Crystal  Symmetry  System  lab value  Theory  Remark  Result
defect chalcopyrite ZnGa2S4  I-4  +0.5% uniaxial strain along [100]  unstrained ZnGa2S4 (defect chalcopyrite, I-4): a = 5.274, c = 10.44 Å (298 K, structure uncertain), density 3.8 g/cm³ (structure assignment uncertain)  r2SCAN meta-GGA  -  c-axis length 10.37 Å; theoretical density 3.774 g cm⁻³; mean nearest-neighbour (NN) spacing 2.293 Å; shortest Ga–neighbor distance in the first coordination shell 2.284 Å; longest Ga–neighbour distance in the first coordination sphere 2.289 Å; mean lateral strain ε_lat -0.157 %
Cu2FI  P3m1, no. 156  -  -  GGA-PBEsol  doubtful  c-axis length 5.313 Å
La2O3  P-3m1, no. 164  +1.2% biaxial strain in the (10-10) plane  unstrained La2O3 (P-3m1): density 6.51 g/cm³ (theoretical full density); unstrained La2O3 (hexagonal, P-3m1): a = 3.938, c = 6.136 Å (precipitate in Ti alloy)  DFT-LDA  -  c-axis length 6.021 Å; theoretical density 6.883 g cm⁻³; mean nearest-neighbour (NN) spacing 2.394 Å; shortest O–neighbor distance in the first coordination shell 2.336 Å; longest O–neighbour distance in the first coordination sphere 2.713 Å; (10-10) out-of-plane strain -1.289 %
B2FeNi  I-4m2, no. 119  +3.6% biaxial strain in the (100) plane  -  GGA-PBE  -  c-axis length 15.26 Å; theoretical density 6.793 g cm⁻³; mean nearest-neighbour (NN) spacing 1.988 Å; shortest B–neighbor distance in the first coordination shell 1.787 Å; longest B–neighbour distance in the first coordination sphere 1.855 Å; (100) out-of-plane strain -3.476 %
Al2NP  R3m  -0.5% uniaxial strain along [11-20]  -  PBE+D3(BJ)  -  c-axis length 17.37 Å; theoretical density 2.772 g cm⁻³; mean nearest-neighbour (NN) spacing 2.022 Å; shortest Al–neighbor distance in the first coordination shell 1.899 Å; longest Al–neighbour distance in the first coordination sphere 2.057 Å; mean lateral strain ε_lat 0.153 %
Co8MoNb2Ti  P-4m2, no. 115  +2% biaxial strain in the (100) plane  -  GGA-PBE  -  c-axis length 6.811 Å; theoretical density 8.719 g cm⁻³; mean nearest-neighbour (NN) spacing 2.481 Å; shortest Nb–neighbor distance in the first coordination shell 2.731 Å; longest Nb–neighbour distance in the first coordination sphere 2.976 Å; (100) out-of-plane strain -1.525 %
Nb2O6PbSn  P4/mmm, no. 123  +1.6% biaxial strain in the (100) plane  -  GGA-PBEsol  -  c-axis length 8.179 Å; theoretical density 7.548 g cm⁻³; mean nearest-neighbour (NN) spacing 2.188 Å; shortest Sn–neighbor distance in the first coordination shell 2.854 Å; longest Sn–neighbour distance in the first coordination sphere 2.892 Å; (100) out-of-plane strain -0.990 %
WGeSi  I4mm  +1.5% biaxial strain in the (100) plane  -  GGA-PBEsol  -  c-axis length 8.136 Å; theoretical density 10.88 g cm⁻³; mean nearest-neighbour (NN) spacing 2.648 Å; shortest W–neighbor distance in the first coordination shell 2.643 Å; longest W–neighbour distance in the first coordination sphere 2.785 Å; (100) out-of-plane strain -0.847 %
BFeN2  P-6m2, no. 187  -  -  rVV10  doubtful  c-axis length 6.489 Å
NbSe2Te2W  P-6m2, no. 187  -1.5% uniaxial strain along [11-20]  -  rev-vdW-DF2  -  c-axis length 13.38 Å; theoretical density 8.199 g cm⁻³; mean nearest-neighbour (NN) spacing 2.667 Å; shortest Te–neighbor distance in the first coordination shell 2.726 Å; longest Te–neighbour distance in the first coordination sphere 2.736 Å; mean lateral strain ε_lat 0.386 %
tetragonal PbTiO3  P4mm  -1.5% uniaxial strain along [001]  unstrained PbTiO3 (tetragonal, P4mm): a = 3.904, c = 4.151 Å  GGA-PBEsol  doubtful  c-axis length 4.194 Å; shortest O–neighbor distance in the first coordination shell 1.769 Å
C5TaTi4  I4/mmm, no. 139  -0.8% biaxial strain in the (100) plane  -  GGA-PBE  -  c-axis length 21.62 Å; theoretical density 6.968 g cm⁻³; mean nearest-neighbour (NN) spacing 2.137 Å; shortest Ti–neighbor distance in the first coordination shell 2.108 Å; longest Ti–neighbour distance in the first coordination sphere 2.223 Å; (100) out-of-plane strain 0.437 %
DyPt2Si2  P4/nmm, no. 129  -  -  GGA-PBEsol  doubtful  c-axis length 9.763 Å
LaO3Y  P3m1, no. 156  -1% biaxial strain in the (10-10) plane  -  GGA-PBEsol  -  c-axis length 5.852 Å; theoretical density 6.307 g cm⁻³; mean nearest-neighbour (NN) spacing 2.300 Å; shortest O–neighbor distance in the first coordination shell 2.194 Å; longest O–neighbour distance in the first coordination sphere 3.097 Å; (10-10) out-of-plane strain 1.336 %
Ga2Zn  P4/mmm, no. 123  -  -  GGA-PBE  doubtful  c-axis length 6.356 Å
Cd6S5Se  P3m1  +1.6% biaxial strain in the (10-10) plane  -  GGA-PBEsol  -  c-axis length 20.60 Å; theoretical density 4.959 g cm⁻³; mean nearest-neighbour (NN) spacing 2.538 Å; shortest S–neighbor distance in the first coordination shell 2.531 Å; longest S–neighbour distance in the first coordination sphere 2.541 Å; (10-10) out-of-plane strain -1.791 %
CrN  I4/mmm  +2.4% biaxial strain in the (100) plane  unstrained CrN (fcc, Fm-3m): density 6.14 g/cm³  GGA-PBEsol  -  c-axis length 4.157 Å; theoretical density 6.304 g cm⁻³; mean nearest-neighbour (NN) spacing 2.046 Å; shortest N–neighbor distance in the first coordination shell 2.046 Å; longest N–neighbour distance in the first coordination sphere 2.078 Å; (100) out-of-plane strain -1.777 %
Pb4SeTe3  R-3m  -3% uniaxial strain along [11-20]  -  GGA-PBE  -  c-axis length 45.39 Å; theoretical density 7.995 g cm⁻³; mean nearest-neighbour (NN) spacing 3.199 Å; shortest Pb–neighbor distance in the first coordination shell 3.113 Å; longest Pb–neighbour distance in the first coordination sphere 3.271 Å; mean lateral strain ε_lat 0.952 %
N3Sc2Y  P4/mmm, no. 123  +1.5% biaxial strain in the (100) plane  -  GGA-PBEsol  -  c-axis length 13.99 Å; theoretical density 4.873 g cm⁻³; mean nearest-neighbour (NN) spacing 2.263 Å; shortest Sc–neighbor distance in the first coordination shell 2.203 Å; longest Sc–neighbour distance in the first coordination sphere 2.414 Å; (100) out-of-plane strain -0.687 %
LaNi2Zn  P63/mmc  +3% biaxial strain in the (10-10) plane  -  GGA-PBE  -  c-axis length 16.98 Å; theoretical density 7.759 g cm⁻³; mean nearest-neighbour (NN) spacing 2.670 Å; shortest Ni–neighbor distance in the first coordination shell 2.542 Å; longest Ni–neighbour distance in the first coordination sphere 2.734 Å; (10-10) out-of-plane strain -2.564 %
ordered W0.75Mo0.25O3  P4/mmm, no. 123  -3% uniaxial strain along [100]  -  GGA-PBEsol  -  c-axis length 3.812 Å; theoretical density 6.499 g cm⁻³; mean nearest-neighbour (NN) spacing 1.873 Å; shortest Mo–neighbor distance in the first coordination shell 1.835 Å; longest Mo–neighbour distance in the first coordination sphere 1.906 Å; mean lateral strain ε_lat 0.222 %
Cu2HfSc  P4/mmm, no. 123  -0.5% uniaxial strain along [100]  -  GGA-PBEsol  -  c-axis length 6.464 Å; theoretical density 8.834 g cm⁻³; mean nearest-neighbour (NN) spacing 2.760 Å; shortest Cu–neighbor distance in the first coordination shell 2.742 Å; longest Cu–neighbour distance in the first coordination sphere 3.351 Å; mean lateral strain ε_lat 0.213 %
Cd2Sc  P6/mmm, no. 191  at 3 GPa  -  r2SCAN meta-GGA  doubtful  c-axis length 3.159 Å
CoMnNi3Pd3  P-4m2, no. 115  +3% biaxial strain in the (100) plane  -  GGA-PBEsol  -  c-axis length 7.655 Å; theoretical density 10.02 g cm⁻³; mean nearest-neighbour (NN) spacing 2.559 Å; shortest Mn–neighbor distance in the first coordination shell 2.572 Å; longest Mn–neighbour distance in the first coordination sphere 2.664 Å; (100) out-of-plane strain -4.043 %
ordered Si0.5Sn0.5  R3m, no. 160  -1.5% uniaxial strain along [11-20]  -  GGA-PBE  -  c-axis length 53.02 Å; theoretical density 4.402 g cm⁻³; mean nearest-neighbour (NN) spacing 2.553 Å; shortest Sn–neighbor distance in the first coordination shell 2.602 Å; longest Sn–neighbour distance in the first coordination sphere 2.877 Å; mean lateral strain ε_lat 0.397 %
ordered Sn0.2Si0.8C  R3m, no. 160  +1% biaxial strain in the (10-10) plane  -  DFT-LDA  -  c-axis length 39.34 Å; theoretical density 4.231 g cm⁻³; mean nearest-neighbour (NN) spacing 1.903 Å; shortest Sn–neighbor distance in the first coordination shell 2.051 Å; longest Sn–neighbour distance in the first coordination sphere 2.199 Å; (10-10) out-of-plane strain -0.399 %
CdCu2O4Sn  P-3m1, no. 164  +0.5% biaxial strain in the (10-10) plane  -  GGA-PBEsol  -  c-axis length 11.55 Å; theoretical density 6.032 g cm⁻³; mean nearest-neighbour (NN) spacing 1.902 Å; shortest Cd–neighbor distance in the first coordination shell 2.268 Å; longest Cd–neighbour distance in the first coordination sphere 2.277 Å; (10-10) out-of-plane strain -0.608 %
Ge3W5  P6_3/mcm, no. 193  +1% biaxial strain in the (10-10) plane  -  GGA-PBEsol  -  c-axis length 5.195 Å; theoretical density 15.48 g cm⁻³; mean nearest-neighbour (NN) spacing 2.554 Å; shortest W–neighbor distance in the first coordination shell 2.531 Å; longest W–neighbour distance in the first coordination sphere 3.257 Å; (10-10) out-of-plane strain -0.992 %
matlockite-type ILaO  -  -  a = 4.144, c = 9.126 Å (PbFCl type)  GGA-PBE  doubtful  c-axis length 10.17 Å
CdZnTe2  P-4m2  -1.5% uniaxial strain along [100]  -  GGA-PBEsol  -  c-axis length 6.377 Å; theoretical density 5.840 g cm⁻³; mean nearest-neighbour (NN) spacing 2.678 Å; shortest Cd–neighbor distance in the first coordination shell 2.790 Å; longest Cd–neighbour distance in the first coordination sphere 2.793 Å; mean lateral strain ε_lat 0.464 %
defect chalcopyrite CdGa2S4  I-4, no. 82  -  a = 5.577, c = 10.08 Å (thiogallate)  GGA-PBE  doubtful  c-axis length 10.36 Å
AuGd2Sn4  P-4m2, no. 115  -2.4% uniaxial strain along [100]  -  GGA-PBEsol  -  c-axis length 9.024 Å; theoretical density 9.231 g cm⁻³; mean nearest-neighbour (NN) spacing 2.942 Å; shortest Gd–neighbor distance in the first coordination shell 2.972 Å; longest Gd–neighbour distance in the first coordination sphere 3.748 Å; mean lateral strain ε_lat 0.919 %